Simulation summary

NbWMn₄ intermetallic (space group F4̄3m, cubic) | r2SCAN meta-GGA | formation energy 0.08 eV/atom